Simulation summary

| Crystal | Case | Theory | Remark | Result |
|---|---|---|---|---|
| low quartz (silicon dioxide) | Zr$_\text{Si}$–Hf$_\text{Si}$ complex, charge -1, spin 1/2, about C1 symmetry, nucleus: O with 1 Si at 1.58 Å and 1 Hf at 1.95 Å, 3.7 Å from the atom with the most spin | HSE06 | a lower, rearranged state exists | Fermi contact hyperfine coupling a$_{iso}$ of ¹⁷O -24.4 MHz; anisotropic part b of the ¹⁷O hyperfine interaction (A∥ = a$_{iso}$ + 2b) -2.73 MHz; ¹⁷O quadrupolar coupling constant C$_Q$ -3.05 MHz; η 0.21; ∫(ρ↑ − ρ↓) dV over the atom's Voronoi cell 0.061 electrons; N$_s$↑ − N$_s$↓ in the atom's PAW sphere 0.003 electrons |
| Zn_i in amorphous Cu$_{50}$Ta$_{50}$ | initial guess: largest voids, structure relaxed, mean across sites | RPBE on r²SCAN geometries | the same calculation in r2SCAN missed its lab check; a learned potential made the glass; single hops understate the barrier to diffusion | minimum single-hop barrier 0.77 eV |
| Si(100)-(2×1), with one Cl on each dimer atom | etch step (*Si)2(*SiCl)Si• + Cl2(g) → (*Si)2(*SiCl)SiCl + Cl(g) (the dangling bond taking Cl from Cl2), 1.18 nm² cell | RPBE//r²SCAN+rVV10 | r2SCAN+rVV10 missed its lab check on barriers; a higher saddle may lie on the way; semilocal DFT tends to lower or remove radicals' barriers; without the halogen atom's spin-orbit coupling | E$_{TS}$ (relative to separated reactants) 0.51 eV |
| third transition state in the aqueous cleavage of the Si-O bond of Si(OH)F2-OSi(OH)3 (a cluster model of SiO2) by F⁻ with NH4⁺ | 3 further explicit waters, etchant at 1 mol/L, its parts already together, associative path; at this point: 3 H transfers | ωB97M-V/SMD//B3LYP-D4 | - | Wiberg bond index of the Si–O bond to the leaving group 0.47; net atomic charge of the silicon centre from intrinsic atomic orbitals 1.92 e; q$_{IAO}$(leaving O) -1.00 e |
| Si$_{0.5}$Ge$_{0.5}$(100)-(2×1):Cl surface with one Cl bonded to each dimer atom | recoil ejection of SiCl from the surface, kick 25° from the outward normal at a random open azimuth to the group SiCl as a whole, which has 3 Si-Ge bonds to the surface and whose Si lies 2.03 Å below the highest atom, 1.22 nm² cell at 0 K, one trajectory after a recoil of 7.851 eV | r²SCAN molecular dynamics | - | z(135.42 fs) − z(0) for SiCl 3.52 angstrom; z(165.8 fs) − z(0) for SiCl 4.03 angstrom; z(200.35 fs) − z(0) for SiCl 4.55 angstrom; z(235.75 fs) − z(0) for SiCl 5.04 angstrom |
| short-circuited Mo(110)/wurtzite Al$_{0.67}$Sc$_{0.33}$N(0001)/Mo(110) capacitor | 8 cation planes thick, ordered alloy with zigzag chains of the rarer cation, at +1% biaxial strain, bcc Mo strained to fit the film, abrupt single-domain model | r²SCAN+rVV10 | not checked against measurements | mid-film out-of-plane polarization as a fraction of the bulk value 103 % |
| 5L MoS$_2$ with layer sequence AbA–BcB–CaC–BcB–CbC (bottom to top) | stacking order: bottom → top, anions: uppercase | rev-vdW-DF2 | not checked against measurements; this method probably binds layers somewhat too strongly | interlayer binding energy per unit area per interface 22.69 meV/Å² |
| non-crystalline In–Ga–Zn oxide with [In]:[Ga]:[Zn] = 1:3:2 | O atom (bonded to 2 Ga and 1 Zn; 3.95 Å from the defect) at an O vacancy with one H 3.8 Å away (charge -1; as H on metal; the missing O was bonded to 3 Ga; the metals nearest to the vacant site are Ga at 1.4 Å, In at 2.1 Å, Zn at 2.4 Å, Ga at 3.3 Å and Ga at 3.4 Å) | r2SCAN | such values missed their lab check; a learned potential made the glass; metals trap two of the electrons, and in HSE06 such forms are almost never as stable as charge +1 | C_Q (e²qQ/h) of ¹⁷O 4.80 MHz; quadrupole asymmetry parameter η 0.54 |